Calculated properties

Crystal  Symmetry  System  Method  Remark  Result
an adatom of Cs on free-standing monolayer 2H-WSe2  -  -  dielectric-dependent range-separated hybrid r2SCAN  a shallow level, mostly set by the cell's size; depends on the cell's size; such values missed their lab check  ε(+1/0) − E_v 1.89 eV; E_c − ε(+1/0) 0.69 eV; Fermi-level position of the +1/0 charge-state transition, with the vacuum level as zero -3.88 eV
free-standing 2H-MoSe₂ monolayer containing Co_Mo beside V_Se  -  -  r2SCAN+rVV10 with spin–orbit coupling  such values missed their lab check  ε(+1/0) − E_v 0.13 eV; E_c − ε(+1/0) 1.34 eV; Fermi-level position of the +1/0 charge-state transition, with the vacuum level as zero -5.35 eV; ε(0/-1) − E_v 0.96 eV; E_c − ε(0/-1) 0.50 eV; Fermi-level position of the 0/-1 charge-state transition, with the vacuum level as zero -4.52 eV
wurtzite aluminum nitride  -  Ge-Ca pair (Ge(Al)–Ca(Al)), in its lowest form at each charge  DD-r2SCAN  not checked against measurements  ε(+1/0) − E_v 1.23 eV; pressure coefficient of ε(+1/0) − E_V 1 meV/GPa; d[E_C − ε(+1/0)]/dP 42 meV/GPa
cubic diamond (carbon)  -  O–vacancy pair (V(C)–O(C)), in its lowest form at each charge  r²SCAN  the spin is unsure  ε(0/-1) − E_v 2.33 eV; pressure coefficient of ε(0/-1) − E_V 10 meV/GPa; d[E_C − ε(0/-1)]/dP -5 meV/GPa
4H-SiC  P63mc  B on C's site next to Mg on Si's site, on the quasi-cubic site of C and the quasi-cubic site of Si, net spin 1 μB at charge +2 and 2 μB at charge +1  DD-r2SCAN  it has rearranged away from the named sites; one charge is never the lowest (negative U); the same atoms are lower as another defect  ε(+2/+1) − E_v 1.61 eV; E_c − ε(+2/+1) 1.90 eV
alpha-alumina  -  H-Zn pair (Hᵢ–Zn(Al)), in its lowest form at each charge  HSEsol  not checked against measurements  ε(+2/+1) − E_v 0.29 eV; pressure coefficient of ε(+2/+1) − E_V -14 meV/GPa; d[E_C − ε(+2/+1)]/dP 64 meV/GPa
diamond cubic silicon  Fd3̄m, #227  Sn-Se pair (Sn(Si)–Se(Si)), net spin 0 μB at charge +2 and 1 μB at charge +1  HISS  this method missed its lab check  ε(+2/+1) − E_v 0.86 eV; E_c − ε(+2/+1) 0.56 eV
tetragonal strontium titanate  -  substitutional Au impurity at the Ti site, net spin 0 μB at charge +1 and 1 μB at charge 0  DD-r2SCAN  one charge is never the lowest (negative U); depends on the cell's size; may include a distortion of the host itself  ε(+1/0) − E_v 2.12 eV; E_c − ε(+1/0) 1.63 eV
rutile germanium dioxide  P4₂/mnm, #136  Pt at an interstitial site  HSE  a lower state may be missing; spin-orbit coupling matters here, and is left out; less sure for a partly filled d or f shell; the host's gap may be too narrow; this method missed its lab check  ε(+4/+2) − E_v 1.65 eV; E_c − ε(+4/+2) 2.13 eV; ε(+2/+1) − E_v 2.93 eV; E_c − ε(+2/+1) 0.84 eV; ε(+1/0) − E_v 3.36 eV; E_c − ε(+1/0) 0.42 eV
cubic Y2O3  Ia-3  vanadium (V, which isn't a vacancy) on Y's site, on the Y site with 6 O neighbours at a mean 2.28 Å, net spin 1 μB at charge +3 and 0 μB at charge +2  DD-r2SCAN  the host itself traps this carrier about as well  ε(+3/+2) − E_v 1.04 eV; E_c − ε(+3/+2) 5.78 eV
ferroelectric strontium bismuth tantalate  -  Pd at an interstitial site  r2SCAN with HSE06 band edges  a lower state may be missing; less sure for a partly filled d or f shell; a charge may not be stable; the host's gap is unsure  ε(+4/+3) − E_v 1.15 eV; E_c − ε(+4/+3) 2.62 eV; ε(+3/+2) − E_v 1.25 eV; E_c − ε(+3/+2) 2.52 eV; ε(+2/+1) − E_v 2.44 eV; E_c − ε(+2/+1) 1.32 eV
α-quartz silica  -  vacancy-Zr pair (V(O)–Zr(Si)), in its lowest form at each charge  HSE  not checked against measurements  ε(0/-1) − E_v 6.74 eV; pressure coefficient of ε(0/-1) − E_V 8 meV/GPa; d[E_C − ε(0/-1)]/dP 97 meV/GPa
wurtzite gallium nitride  P6₃mc, #186  vacancy-Mg pair (V(Ga)–Mg(Ga)), net spin 2 μB at charge +2 and 1 μB at charge +1  r²SCAN  the same atoms are lower as another defect; one charge would lose its carrier to a band; this method missed its lab check  ε(+2/+1) − E_v -0.05 eV; E_c − ε(+2/+1) 2.42 eV
beta-Ga2O3  C2/m  Cd on Ga's site, on the Ga site with 6 O neighbours at a mean 2.00 Å, net spin 2 μB at charge +1 and 1 μB at charge 0  HISS  this method missed its lab check  ε(+1/0) − E_v 1.13 eV; E_c − ε(+1/0) 4.26 eV
bixbyite indium oxide  -  vacancy-F pair (V(In)–F(O)), on the In site with 6 O neighbours at a mean 2.19 Å, net spin 1 μB at charge +1 and 0 μB at charge 0  r²SCAN  one charge is never the lowest (negative U); this method missed its lab check  ε(+1/0) − E_v 1.06 eV; E_c − ε(+1/0) 0.61 eV
zirconium silicate  I4₁/amd, #141  substitutional P impurity at the O site  DD-RSH-CAM  this method missed its lab check  ε(0/-1) − E_v 4.95 eV; E_c − ε(0/-1) 3.05 eV
baddeleyite-type hafnium oxide  -  H-Ti pair (Hᵢ–Ti(Hf)), net spin 0 μB at charge -1 and 1 μB at charge -2, in a metastable form at charge -1  r²SCAN  one charge is never the lowest (negative U); the pair isn't bound at some charges; this method missed its lab check  ε(-1/-2) − E_v 3.49 eV; E_c − ε(-1/-2) 1.10 eV
ferroelectric lithium tantalate  R3c, #161  substitutional Nb impurity at the Li site  r2SCAN with HSE06 band edges  less sure for a partly filled d or f shell; a charge may not be stable; the host's gap is unsure  ε(+3/+2) − E_v 4.21 eV; E_c − ε(+3/+2) 1.23 eV; ε(+2/+1) − E_v 4.31 eV; E_c − ε(+2/+1) 1.12 eV; ε(+1/0) − E_v 4.46 eV; E_c − ε(+1/0) 0.98 eV
an adatom of Ni on free-standing monolayer antimonene (buckled honeycomb)  -  -  r2SCAN+rVV10  depends on the cell's size; such values missed their lab check  ε(+1/0) − E_v -0.13 eV; E_c − ε(+1/0) 1.63 eV; Fermi-level position of the +1/0 charge-state transition, with the vacuum level as zero -5.20 eV
stibnite antimony trisulfide  Pnma, #62  substitutional Br impurity at the S site, on the 4c site with 3 Sb neighbours at a mean 2.75 Å  DD-RSH-CAM  this method missed its lab check  ε(+1/-1) − E_v 1.47 eV; E_c − ε(+1/-1) 0.34 eV
HZO  Pc, #7  substitutional N impurity at the O site, on the O site with 2 Hf + 2 Zr neighbours at a mean 2.19 Å, net spin 1 μB at charge 0 and 0 μB at charge -1, in a metastable form at charge 0  DD-r2SCAN  one charge is never the lowest (negative U)  ε(0/-1) − E_v 1.96 eV; E_c − ε(0/-1) 4.37 eV
GaAl₃P₄  P4̄3m, #215  O at an interstitial site, an ordered alloy  r2SCAN with HSE06 band edges  a lower state may be missing  ε(0/-2) − E_v 1.64 eV; E_c − ε(0/-2) 0.67 eV
rutile titanium dioxide  -  substitutional Ir impurity at the Ti site, net spin 0 μB at charge -1 and 1 μB at charge -2  HISS  depends on the cell's size; this method missed its lab check  ε(-1/-2) − E_v 3.38 eV; E_c − ε(-1/-2) 0.78 eV
cubic La2O3  Ia-3  interstitial Pt  r2SCAN with HSE06 band edges  a lower state may be missing; spin-orbit coupling matters here, and is left out; less sure for a partly filled d or f shell; r2SCAN misplaces the host's 4f levels; the host's gap may be too narrow; the guest may have taken a host atom's site  ε(0/-2) − E_v 3.76 eV; E_c − ε(0/-2) 1.17 eV
wurtzite zinc oxide  -  vacancy-S pair (V(O)–S(O)), net spin 1 μB at charge +1 and 0 μB at charge 0  r²SCAN  one charge is never the lowest (negative U); this method missed its lab check  ε(+1/0) − E_v 0.46 eV; E_c − ε(+1/0) 0.80 eV
rutile magnesium fluoride  -  Ag at an interstitial site  G₀W₀@r2SCAN + r2SCAN relaxation energies  a lower state may be missing; less sure for a partly filled d or f shell; the host's gap may be too narrow; the guest may have taken a host atom's site; not converged with the cell's size; not checked against measurements  ε(+1/-1) − E_v 9.29 eV
zinc-blende ZnTe  -  substitutional Ge impurity at the Zn site, in its lowest form at each charge  r²SCAN  not checked against measurements  ε(+2/+1) − E_v 0.20 eV; pressure coefficient of ε(+2/+1) − E_V -3 meV/GPa; d[E_C − ε(+2/+1)]/dP 104 meV/GPa
beta-silicon nitride  P6₃/m, #176  B-Al pair (B(Si)–Al(Si)), in its lowest form at each charge  r²SCAN  its two charges lie on unlike sites or axes; not checked against measurements  ε(0/-1) − E_v 0.18 eV; pressure coefficient of ε(0/-1) − E_V -12 meV/GPa; d[E_C − ε(0/-1)]/dP 26 meV/GPa
InAl3As4  P-43m  interstitial Pt, an ordered alloy  HSE  a lower state may be missing; spin-orbit coupling matters here, and is left out; less sure for a partly filled d or f shell; a charge may not be stable; this method missed its lab check  ε(0/-1) − E_v 2.11 eV; E_c − ε(0/-1) 0.04 eV
In₃AlAs₄  P4̄3m, #215  substitutional Pd impurity at the In site, an ordered alloy  DD-RSH-CAM  spin-orbit coupling matters here, and is left out; less sure for a partly filled d or f shell; a charge may not be stable  ε(+1/0) − E_v 0.11 eV; E_c − ε(+1/0) 1.04 eV
isolated N adatom on an unsupported MoSi₂N₄ monolayer  -  -  dielectric-dependent range-separated hybrid r2SCAN  such values missed their lab check  ε(+1/0) − E_v 0.42 eV; E_c − ε(+1/0) 2.43 eV; Fermi-level position of the +1/0 charge-state transition, with the vacuum level as zero -5.61 eV; ε(0/-1) − E_v 1.33 eV; E_c − ε(0/-1) 1.52 eV; Fermi-level position of the 0/-1 charge-state transition, with the vacuum level as zero -4.70 eV
m-zirconia  -  substitutional N impurity at the O site, on the O site with 3 Zr neighbours at a mean 2.09 Å, net spin 0 μB at charge +5 and 1 μB at charge +4  DD-r2SCAN  it has rearranged away from the named sites  ε(+5/+4) − E_v 1.03 eV; E_c − ε(+5/+4) 4.98 eV